Computed values

Task: estimate the optB88-vdW//rev-vdW-DF2 result for cyclo[CH(O)CH2CH2CHCHCH]* on Ru(10-11) (remark: the same calculation in rev-vdW-DF2 missed its lab check).
Answer: E_f [H2O(g)/CH4(g)/H2(g) reference] 4.11 eV

Q: What does optB88-vdW//rev-vdW-DF2 give for Mo(N(CH3)2)2N adsorbed on Mo/N-terminated β-Mo2N(001) (remark: the same calculation in rev-vdW-DF2 missed its lab check)?
A: The energy of formation from Mo(s), CH4(g), NH3(g) and H2(g) is 1.16 eV.

Task: estimate the r2SCAN+rVV10//rev-vdW-DF2 result for cyclo[C(CH2CH3)(SiH2)CHCHCHCH](ads) on NiSi2(111), Si-terminated (remark: the same calculation in rev-vdW-DF2 missed its lab check).
Answer: E_f [CH4(g)/SiH4(g)/H2(g) reference] 6.62 eV

Q: What does HSE06 give for O_i defect in amorphous In-Ga-Zn oxide, cation ratio In:Ga:Zn = 3:2:1 (at a site where it rests at charge 0 as a peroxide ion, with O bonded to In at 2.13 Å, and O bonded to In at 2.26 Å, In at 2.36 Å, In at 2.37 Å, Fermi level at the conduction band minimum, against ½O2) (remark: a learned potential made the glass; not checked against measurements, and a related check on crystals missed; one site in one model)?
A: The E_form, charge state 0 is 0.55 eV and the E_form, charge state -2 is -0.65 eV.

Q: What does r2SCAN+rVV10//rev-vdW-DF2 give for chain-C6 adsorbed on Rh(111) (chain-C6: a chain of bare carbon atoms) (remark: the same calculation in rev-vdW-DF2 missed its lab check; the slab's lower magnetic state isn't used)?
A: The formation energy relative to CH4(g) and H2(g) is 10.85 eV.

Q: What does rev-vdW-DF2 give for SiHCl2 adsorbed on Si-terminated C54-TiSi2(111) precovered with 8.8 Si per nm² (1.36 nm² cell) (remark: this method missed its lab check on clean surfaces)?
A: The E_f [HCl(g)/SiH4(g)/H2(g) reference] is -2.29 eV and the weakening of adsorption relative to the clean surface (positive if weaker) is 0.01 eV.

Task: estimate the r2SCAN+rVV10//rev-vdW-DF2 result for CH3N(CH2)CH3 adsorbed on the Ni (111) facet (remark: the same calculation in rev-vdW-DF2 missed its lab check).
Answer: E_f [CH4(g)/NH3(g)/H2(g) reference] 2.22 eV

Q: What does rev-vdW-DF2 give for Co(acac) adsorbed on Co/Si-terminated CoSi(100) (acac: acetylacetonate) (remark: this method missed its lab check)?
A: The energy of formation from Co(s), CH4(g), H2O(g) and H2(g) is 4.23 eV.